First-principles data

| crystal | case | theory | result |
|---|---|---|---|
| the reactant complex of the gas-phase abstraction Ru(C6H6)(chd) + NH2 → Ru(cyclo[CH2CHCHCHCHCH])(C6H6) + NH3 | doublet; chd: 1,3-cyclohexadiene | ωB97X-D3(BJ) | S − S(separated reactants) at 298 K and 1 bar -121.9 J/(mol K); Hirshfeld partial charge summed over the first reactant's atoms 0.01 e; net spin population on the first reactant fragment 0.01 |
| complex formed between Si(CH3)3(OCH3) and Si(OH)2(OSiH3)2 before they react in the gas phase to yield Si(CH3)3(OSi(OH)(OSiH3)2) and CH3OH | singlet; second reactant: a molecular model of a geminal silanol; surface modeled: silica | ωB97X-D3(BJ) | S − S(separated reactants) at 298 K and 1 bar -187.3 J/(mol K); Hirshfeld partial charge summed over the first reactant's atoms 0.12 e |
| product complex for SiCl3(CH2CH2CH3) + Si(NH2)3 → SiCl2(CH2CH2CH3) + SiCl(NH2)3 in the gas phase | doublet; second reactant: a molecular model of a K centre, which is a threefold Si with an unpaired electron; surface modeled: silicon nitride | ωB97X-D3(BJ) | S − S(separated reactants) at 298 K and 1 bar -175.9 J/(mol K); length of the additional Si-N bond between the two reactants 2.81 Å; Si-N MBO (additional reactant–reactant bond) 0.13; Hirshfeld partial charge summed over the first reactant's atoms -0.23 e; net spin population on the first reactant fragment 0.91 |
| reactant complex of the gas-phase ligand exchange Pt(CH3)2(cod) + BH3 → PtH(CH3)(cod) + BH2CH3 | singlet; cod: 1,5-cyclooctadiene | ωB97X-D3(BJ) | S − S(separated reactants) at 298 K and 1 bar -138.7 J/(mol K); length of the additional Pt-B bond between the two reactants 2.53 Å; Pt-B MBO (additional reactant–reactant bond) 0.33; Hirshfeld partial charge summed over the first reactant's atoms 0.27 e |